Calculated properties

* O-precovered Ru(0001) (0.25 ML, hcp sites, 2×2), intact adsorbed HF, surface coverage 0.99 nm⁻²: r2SCAN on r2SCAN+rVV10 geometries work function with the adsorbate 5.16 eV
* In(EtCp) adsorbed on α-cristobalite SiO2(101) with 4.9 single silanols per nm², undissociated, 0.61 molecules/nm²: r2SCAN+rVV10 (remark: this method missed its lab check) adsorption energy (negative if bound) -0.76 eV
* stepped silicon (001)-(2×1) surface, nonrebonded SB edge structure, all other surface sites capped by H, reaction Si2H6(g) → Si2H5* + H* (dissociative adsorption) at two neighbouring atoms of a step's edge (bare Si and bare Si), 4.73 nm² supercell: transition-state theory on HSE06-D3(BJ)//r2SCAN+rVV10 (remark: r2SCAN+rVV10 missed its lab check on barriers; a spin crossing wasn't calculated; its electronic state is in doubt) log10 of the rate of crossing the barrier in s⁻¹ (from the gas at 1 Torr, per free site, 600 °C) 4.2, log10 of the rate of crossing the barrier in s⁻¹ (from the gas at 1 Torr, per free site, 800 °C) 3.9, log10 of the rate of crossing the barrier in s⁻¹ (from the gas at 1 Torr, per free site, 1000 °C) 3.7, log10 of the rate constant of crossing the barrier in s⁻¹ (from the adsorbed state, 400 °C) 11.0, log10 of the rate constant of crossing the barrier in s⁻¹ (from the adsorbed state, 600 °C) 11.2, log10 of the rate constant of crossing the barrier in s⁻¹ (from the adsorbed state, 800 °C) 11.3
* bare C54-TiSi2(001) versus amorphous HfO2 with 6.7 OH per nm², initial uptake of MoO2Cl2 after the inhibitor butanal (100 Pa; a layer with a one-molecule gap in each cell wherever it stays), precursor at 10 Pa: transition-state theory on r2SCAN+rVV10 (no better than guessing on published processes) (remark: this method missed its lab check on sticking probabilities; first steps on ideal surfaces, not a film's selectivity; one patch of a glass that a learned potential made; the slab has a lower form; this approach missed its lab check on selectivity; uptake on HfO2 is rough) log10 of the uptake rate on TiSi2(001) over that on HfO2 (250 °C) 0.0
* gas-phase reaction AsH2(tBu) → AsH + isobutane: ωB97M-V//PBE0-D3(BJ) (remark: not checked against measurements; the products need a change of spin) activation enthalpy at 298 K (one step) 200.7 kJ/mol, Gibbs energy of activation at 298 K and 1 bar (one step) 199 kJ/mol, Gibbs energy of activation at 500 K and 1 bar (one step) 199 kJ/mol, Gibbs energy of activation at 700 K and 1 bar (one step) 199 kJ/mol
* amorphous In-Ga oxide (In:Ga = 3:1), Ga atom (bonded to 4 O; to 5 O without the defect; 3.23 Å from the defect) at an O vacancy (charge +2; the missing O was bonded to 4 In; nearest metals In at 2.0 Å, In at 2.2 Å, In at 2.3 Å, In at 3.0 Å and Ga at 3.2 Å): LAK on r2SCAN geometries (remark: such values missed their lab check; a learned potential made the glass) quadrupole coupling C_Q of ⁷¹Ga -14.3 MHz
* gas-phase dissociative ionization e⁻ + Rh(OMe) → Rh⁺ + OCH3 + 2 e⁻: PBE0-D3(BJ)//ωB97X-D3(BJ) (remark: not checked against measurements; an atom's spin-orbit lowering may be too small) thermochemical threshold energy at 0 K 9.90 eV
* non-crystalline In–Ga–Zn oxide with [In]:[Ga]:[Zn] = 2:1:2, Zn atom (bonded to 4 O; 2.41 Å from the defect) at an O vacancy holding one H (charge -1; as H on metal; the missing O was bonded to 2 In and 2 Zn; nearest metals Zn at 2.0 Å, In at 2.1 Å, In at 2.3 Å, Zn at 2.4 Å and Ga at 2.7 Å): LAK on r2SCAN geometries (remark: such values missed their lab check; a learned potential made the glass; it may ionize in a larger cell; metals trap two of the electrons, and in HSE06 such forms are almost never as stable as charge +1) quadrupole coupling C_Q of ⁶⁷Zn 21.2 MHz
* monoclinic InGaZnO4 [P2/m, #10], Al_Zn–Va_In center, Ga and Zn ordered in rows, charge -2, on the In site with 6 O at 2.15 to 2.21 Å, atom: O with 1 Zn at 1.88 Å and 2 In at 2.06 Å, 2.4 Å from the defect: r²SCAN Bader charge of O (ground state) -1.26 e, change in the Bader charge of O (from the perfect crystal) 0.02 e
* non-crystalline In–Ga–Zn oxide with [In]:[Ga]:[Zn] = 2:2:1, In atom (bonded to 6 O; 3.30 Å from the defect) at interstitial H (charge -1; as H on metal; nearest metals Zn at 1.6 Å, In at 2.0 Å, In at 3.3 Å, Ga at 3.4 Å and In at 3.6 Å): r²SCAN (remark: such values missed their lab check, which had only other elements; a learned potential made the glass; usually not the lowest form at this charge; includes a lasting rearrangement of the glass; the sign means little, as η is near 1) quadrupole coupling C_Q of ¹¹⁵In 236 MHz, field-gradient asymmetry η 0.98
* 1L-SnS2 on polar 1L-Ga2S3 (α-In2Se3 type), 1×1 SnS2 overlayer on the sixfold side of a 1×1 polar layer strained to match it, polarization directed away from the overlayer: rev-vdW-DF2 with spin-orbit coupling (remark: not checked against measurements) valence band maximum relative to the vacuum above (at 0.28 of the way from Γ to M) -6.937 eV, share of the valence band maximum on layer 1 from the bottom 10 %, share of the valence band maximum on layer 2 from the bottom 90 %, conduction band minimum relative to the vacuum above (at Γ) -5.542 eV, share of the conduction band minimum on layer 1 from the bottom 94 %, share of the conduction band minimum on layer 2 from the bottom 6 %
* a single Mo adatom on Ta(110) with Co in a quarter of its top layer: GGA-PBEsol (remark: the adatom is metastable, as it's lower once it enters or rearranges the surface; the added element's arrangement is assumed) distance to the nearest Co atom (at its lowest site) 2.26 Å, height above the clean surface's outermost atom (at its lowest site) 1.18 Å, Bader charge (at its lowest site) -0.37 e, magnitude of its Hirshfeld spin moment (at its lowest site) 0.00 μB
* cubic zinc-blende Al0.67Sc0.33N with 16.7% of the cations substituted by In, relaxed lattice parameters and positions (zero stress), one Al24Sc16In8N48 SQS, no configurational averaging: LDA (remark: not checked against measurements) lattice constant a 4.590 Å
* diamond (C), Cu_C defect, spin state with total moment 2 μB for defect charge +1 and 3 μB for defect charge 0: HSE06 (remark: the spin is unsure; from an extrapolated curve; such barriers missed their lab check, and real ones can be far lower) classical capture barrier from the configuration-coordinate curves (hole capture at charge 0) 0.68 eV
* Cu [Fm-3m], cleavage through a sheet of interstitial F in the (111) plane, 4.52 F per nm² or 1 per 4 primitive cells of the plane, neutral cell, cut between atomic planes 2.06 Å apart: RPBE on rescaled r2SCAN geometries (remark: not checked against measurements) change in the rigid work of separation per F atom (from the pure crystal's) -2.45 eV, peak traction (in rigid separation, estimated at r2SCAN's peak opening) 5.03 GPa, relative change in the peak traction (from the pure crystal's, estimated at r2SCAN's peak opening) -71.0 %
* clean Rh(111), Cl atom (in AlCl2; bonded to Al, and to Rh of the surface) of reacted AlCl3 (split into AlCl2 (on Rh) and Cl (on Rh)), surface coverage 1.01 nm⁻²: r2SCAN ΔSCF on r2SCAN+rVV10 geometries (remark: not checked against measurements; other products may be lower) core-level Cl 2p3/2 binding-energy shift (relative to Cl bonded to Al in gaseous AlCl3, after adding the adsorbate-free surface's work function) -2.74 eV, initial-state part of the Cl 2p3/2 shift (relative to Cl bonded to Al in gaseous AlCl3, after adding the adsorbate-free surface's work function) 0.34 eV, final-state (screening) part of the Cl 2p3/2 shift (relative to Cl bonded to Al in gaseous AlCl3, after adding the adsorbate-free surface's work function) -3.08 eV
* monoclinic Re2SbO6 [C2/c, #15], relaxed using the r2SCAN functional, b the shortest axis and a the longest: HSE06 + Boltzmann transport with a constant mean free path (remark: the same calculation in r2SCAN missed its lab check; so anisotropic that a polycrystal's value can lie far from the mean; numerically unsure, as it hardly conducts in one direction) ordinary weak-field Hall coefficient at 295 K (negative if electron-like) (averaged over directions) -5.20 ×10⁻¹⁰ m³/C
* cubic Cu2TiAl [Fm-3m, #225], geometry optimized at the r²SCAN level: LAK product ρλ of resistivity and mean free path (constant mean free path) 11.5 ×10⁻¹⁶ Ω m²
* gaseous mmp, name: 1-methoxy-2-methyl-2-propoxyl radical: ωB97M-V//ωB97X-D3(BJ) O 2p share of the extra electron's orbital in the relaxed anion 79 %, C 2p share of the extra electron's orbital in the relaxed anion 12 %, root-mean-square radius of the extra electron's orbital in the relaxed anion 1.5 Å
* dissociation step Mo(NH)(OH)(ad) → Mo(OH)(ad) + NH(ad) on β-Mo2N(001) with mixed Mo/N termination: harmonic transition-state theory on r2SCAN+rVV10//rev-vdW-DF2 (remark: the same calculation in rev-vdW-DF2 missed its lab check on barriers) log10 of the forward rate constant in s⁻¹ (200 °C) -1.7, log10 of the forward rate constant in s⁻¹ (300 °C) 1.2, log10 of the forward rate constant in s⁻¹ (400 °C) 3.2, log10 of the backward rate constant in s⁻¹ (300 °C, per site at unit coverages) 7.4
* Ti substituting for Ru at the Σ3 (111)[1-10] symmetric tilt grain boundary in CsCl-type RuAl, 1.62 solute atoms per nm²: r2SCAN + Landauer transport (remark: this method missed its lab check on pure metals' clean boundaries; may not be converged) specific resistance added to the clean boundary's 0.3 fΩ m², specific resistance 1.80 fΩ m², mean electron reflection probability 71.4 %, Landauer conductance per area 0.3970 ×10¹⁵ S/m²
* hydroxylated hexagonal La2O3(0001) (rearranged, surface OH) with 1.7 HCl/nm² adsorbed, 1.20 nm² supercell: HSE06//r2SCAN+rVV10 (remark: a rebuilt layer, which a real surface needn't reach) shift of the vacuum level from the unmodified surface (against the potential deep in the slab) 1.06 eV
* Y-doped wurtzite GaN with Y on 41.7% of cation sites, cell and ions relaxed to zero stress, one Ga28Y20N48 SQS cell, single ferroelectric domain: LDA (remark: not checked against measurements) elastic constant C11 218 GPa, elastic constant C12 126 GPa, elastic constant C13 122 GPa, elastic constant C33 184 GPa, elastic constant C44 56 GPa
* gas-phase ion-pair formation e⁻ + GaMeBr2 → GaBr2⁻ + CH3⁺ + e⁻: ωB97M-V//ωB97X-D3(BJ) (remark: not checked against measurements) thermochemical threshold energy at 0 K 9.68 eV
* HF/Mo(110): r2SCAN+rVV10//rev-vdW-DF2 (remark: the same calculation in rev-vdW-DF2 missed its lab check on binding energies) harmonic free energy of adsorption at 10 Pa (200 °C) 0.53 eV, harmonic free energy of adsorption at 10 Pa (300 °C) 0.72 eV, harmonic free energy of adsorption at 10 Pa (400 °C) 0.91 eV
* a-InGaO (In:Ga = 1:2), In atom (bonded to 6 O; 2.66 Å from the defect) at interstitial H (charge -1; as a hydroxyl; nearest metals In at 2.6 Å, In at 2.7 Å, Ga at 2.9 Å, Ga at 3.0 Å and Ga at 3.2 Å): HSE06 on r2SCAN geometries (remark: such values missed their lab check, which had only other elements; a learned potential made the glass; metals trap two of the electrons, and in HSE06 such forms are almost never as stable as charge +1; includes a lasting rearrangement of the glass) quadrupole coupling C_Q of ¹¹⁵In 157 MHz
* zinc-blende GeSi [F-43m], Sb on Ge's site: r2SCAN with HSE06 band edges (remark: a further charge may be stable; this method missed its lab check) highest stable charge 1 e, lowest stable charge 0.00 e
* N_O in amorphous In-Ga-Zn-O (In:Ga:Zn = 1:1:2), O site, original bond lengths Ga–O 1.92 Å, Zn–O 1.94 and 2.03 Å, In–O 2.20 Å, E_F at the CBM, referenced to ½N2 and ½O2: HSE06 (relaxed in HSE06) (remark: a learned potential made the glass; not checked against measurements, and a related check on crystals missed; one site in one model) formation energy (charge +1) 5.90 eV, formation energy (charge 0) 4.93 eV, formation energy (charge -1) 3.84 eV
* the aqueous cleavage of the Si-O bond of Si(OH)3-OSiH3 (a cluster model of SiO2) by OH⁻ with N(CH3)4⁺, 3 further explicit waters, etchant at 1 mol/L, its parts already together, associative path: LC-ωPBE-D3(BJ)/SMD//B3LYP-D4 (remark: this method missed its lab check) Gibbs energy of the reactant complex relative to the separated reactants (25 °C) -19.7 kJ/mol, Gibbs energy of the first transition state relative to the separated reactants (Si-O forms, 25 °C) 37.7 kJ/mol, Gibbs energy of the intermediate relative to the separated reactants (adduct, 25 °C) 7.5 kJ/mol, Gibbs energy of the second transition state relative to the separated reactants (Si-O breaks, 25 °C) 28.3 kJ/mol, Gibbs energy of the product complex relative to the separated reactants (25 °C) -20.7 kJ/mol
* non-crystalline In–Ga–Zn oxide with [In]:[Ga]:[Zn] = 2:1:1, In atom (bonded to 6 O; 3.79 Å from the defect) at an O vacancy (charge 0; the missing O was bonded to 1 In and 2 Ga; nearest metals Ga at 1.6 Å, Ga at 1.6 Å, In at 2.1 Å, Zn at 3.2 Å and In at 3.2 Å): r²SCAN (remark: such values missed their lab check, which had only other elements; a learned potential made the glass) quadrupole coupling C_Q of ¹¹⁵In -101 MHz, field-gradient asymmetry η 0.27
* the aqueous equilibrium [Cu(H2PO4)(H2O)5]⁺ + H2PO4⁻ ⇌ [Cu(H2PO4)2(H2O)4] + H2O, ligand, in any protonation state: phosphate: ωB97M-V/C-PCM//B3LYP-D4 with no outer waters (remark: the same calculation in ωB97M-V/SMD missed its lab check) log10 of the binding constant at 25 °C 11.4
* tetragonal Hf0.5Zr0.5O2:Ge (P42/nmc, Ge at 6.25% of cations), film constrained in plane to the (001) net of the polar phase, biaxially strained by +1%, own lowest-energy orientation, alloy modeled by one Hf15Zr15Ge2O64 SQS: LDA (remark: the same calculation in r2SCAN+rVV10 missed its lab check; the tetragonal cell is distorted, and is tetragonal only on average) energy relative to the polar Pca21 film 0.6 meV per formula unit